formula; symmetry; case; theory; remark; result
the gas-phase dissociative electron attachment e⁻ + SiF3(iPr-amd) → SiF2(iPr-amd) + F⁻; -; iPr-amd: N,N'-diisopropylacetamidinato; ωB97M-V//ωB97X-D3(BJ); not checked against measurements; thermodynamic energy threshold E_thr at 0 K 3.63 eV
Ru(0001) + 1/4 ML O (hcp hollows, 2×2); -; "band of the rock of CH3 bonded to Si (mixed with the antisymmetric Si-C stretch of CH3 bonded to Si; the 3rd highest in wavenumber of 3 such; 3 modes per cell) at the reacting site after the step SiMe3(NMe2) → SiMe3* + NMe2*, 1.0 nm² cell"; r2SCAN+rVV10; the product may have lower forms; assigned motion's contribution to the vibrational band 67 %
In-Ga-Zn oxide (amorphous, 1:2:1 metal atomic ratio); -; "Ga atom (bonded to 4 O; 3.48 Å from the defect) at an O vacancy (charge 0; the missing O was bonded to 1 In and 2 Ga; nearest metals Ga at 1.4 Å, Ga at 1.5 Å, In at 3.3 Å, In at 3.4 Å and Ga at 3.5 Å)"; r²SCAN; "not checked against measurements; a learned potential made the glass; includes a lasting rearrangement of the glass; with the core hole its sign may differ"; "initial-state gallium 1s core-electron binding energy minus its mean value in the film without defects 0.13 eV; initial-state Ga 1s core-level shift (CLS) from the same atom's binding energy in the pristine structure -0.12 eV"
wurtzite AlN; P63mc; Be on Al's site next to Ge on Al's site, charge 0, atom: Ge with 4 N at 1.86 to 1.89 Å, part of the defect; r2SCAN ΔSCF; such values missed their lab check; "Ge 2p BE shift referenced to the germanium-on-aluminum defect with charge +1 -0.63 eV; Ge 2p initial-state CLS vs. Ge_Al (q = +1) -0.62 eV; Ge 2p XPS shift due to final-state effects (referenced to germanium substituting for aluminum in the +1 charge state) -0.01 eV"
wurtzite beryllium oxide; -; Ru at an interstitial site, in the lowest form on its migration path; PBEsol; "a rival form or path lies close; not checked against measurements"; "relaxation volume of the defect with charge +1, electron chemical potential at the VBM 22.1 Å^3; relaxation volume for q = +1, E_F at the CBM 29.8 Å^3"
initially bare diamond(100), with symmetric dimers (2×1), then modified (added F: 15.8 per nm²); -; recoil ejection of F from the surface, kick along the outward normal to the F atom, which has 1 F-C bond to the surface and is outermost, 1.01 nm² cell at 0 K; r2SCAN molecular dynamics; "this method missed its lab check on differences between elements' cohesive energies; from the kinematics of one elastic head-on hit from behind, so not a sputtering threshold"; "lowest helium ion kinetic energy that can impart the threshold recoil 9.29 eV; lowest neon ion kinetic energy that can impart the threshold recoil 5.34 eV; lowest argon ion kinetic energy that can impart the threshold recoil 6.11 eV; lowest krypton ion kinetic energy that can impart the threshold recoil 8.86 eV; lowest xenon ion kinetic energy that can impart the threshold recoil 12.1 eV; knock-on threshold (incident electron energy) 44.3 keV"
Sn(NMe2)4 adsorbed on hydroxylated β-Ga2O3(010), with 5.8 terminal OH and 5.8 bridging OH per nm²; -; coverage 0.73 per nm², intact; r2SCAN+rVV10; -; "surface distortion energy 1.08 eV; adsorbate strain energy (distortion/interaction analysis) 1.00 eV; interaction energy between the distorted adsorbate and distorted surface -3.70 eV; non-local dispersion part of the adsorption energy -0.96 eV"
the gas-phase protolysis Sc(Me-amd)Cp2 + N2H4 → Sc(NH2NH)Cp2 + HMe-amd; -; HMe-amd: N,N'-dimethylacetamidine, Me-amd: N,N'-dimethylacetamidinate; PW6B95-D3(BJ)//ωB97X-D3(BJ); "the same calculation in ωB97M-V missed its lab check on activation energies; the saddle lies below the separated products"; ΔH‡ (298 K, singlet path, vs. separated reactants) -8.4 kJ/mol
α-cristobalite SiO2(101) with 4.9 single silanols per nm²; -; "band of the Si-O stretch of OH bonded to Si (mixed with the bend of OH bonded to Si; motion of the slab's own bonds; 5 modes per cell) at the reacting site before the step O-H* + HfCp(NMe2)3 → O-Hf(NMe2)3* + CpH, 1.6 nm² cell"; PBEsol; -; mean bond length ⟨r⟩ of the stretching bonds 1.641 Å
dangling bond of O3≡Si• type near the SiO2/Si0.75Ge0.25(110) interface (Si0.75Ge0.25 strained to Si); -; 4.3 Å into the amorphous SiO2 from interface 2, total charge 0, reaction: Si-H + HCl → Si-Cl + H2; HISS; "one path at one site in one model; an end point may not be fully relaxed; the reactants have a lower arrangement; not checked against measurements"; energy of the initial state with respect to a lone neutral passivated site and a free HCl molecule 1.15 eV
In-Ga-Zn oxide (amorphous, 2:1:2 metal atomic ratio); -; "H atom (of a hydroxyl; nearest O at 0.987 and 1.78 Å; its O has Zn at 1.94 Å (which has 4 O), In at 2.06 Å (5 O)) at interstitial H (charge +1; as a hydroxyl; nearest metals Zn at 2.5 Å, In at 2.7 Å, Zn at 2.7 Å, In at 2.8 Å and In at 3.5 Å)"; HSE06 on r2SCAN geometries; "such values missed their lab check, which had only other elements; a learned potential made the glass; includes a lasting rearrangement of the glass"; "quadrupolar coupling C_Q(²H) 0.225 MHz; η (EFG) 0.09"
YF3 (bulk); Pnma; etch reaction YF3(s) + 2 HI(g) → YFI2(g) + 2 HF(g); rev-vdW-DF2//r2SCAN+rVV10; only r2SCAN+rVV10 has a lab check's verdict; overall reaction energy per removed atom 4.43 eV
4H-silicon carbide; -; B atom occupying a Si lattice site, on the hexagonal site of Si, net spin 1 μB at charge 0 and 0 μB at charge -1; HISS; "the carrier changes its orbital on the way; from an extrapolated curve; such barriers missed their lab check, and real ones can be far lower"; "non-radiative electron-capture barrier by Marcus theory, starting from charge state 0 0.68 eV; non-radiative hole-capture barrier by Marcus theory, starting from charge state -1 0.06 eV"
surface reaction CH3CH2I_ads → CH3CHI_ads + H_ads on Mo(110) with 8.9 × 10¹⁴ cm⁻² of preadsorbed Cl; -; 1.12 nm² cell; optB88-vdW//rev-vdW-DF2; "not checked against measurements; the layer rearranges into a higher form than its reference, and a lower one may exist"; reaction energy for separately adsorbed reactants and products 1.56 eV
tetragonal ordered AlSb0.5As0.5; P-4m2; Pd atom occupying an Al lattice site, an ordered alloy; r2SCAN+rVV10 with HSE06 band edges; -; "maximum stable charge state 1 e; lower limit of the stable charge states -1 e"
otherwise bare GaP(001)-(2×4) with surface heterodimers; -; reaction C2H5* → C2H5(g) (desorption of a radical) at a surface Ga atom, a neighbouring P bears nothing, 2.36 nm² cell; RPBE//r2SCAN+rVV10; not checked against measurements; energy change on desorption 0.86 eV